Computed values

## La2Sn3Bi3 intermetallic (Pmmm, orthorhombic)
r2SCAN+rVV10 results
DOS(EF): 0.64 per eV per atom

## Sr2Cu2ZnAl intermetallic (Ibam, orthorhombic)
r²SCAN results
reflectivity at 450 nm: 58 %
reflectivity at 550 nm: 69 %
reflectivity at 633 nm: 72 %
reflectivity at 650 nm: 73 %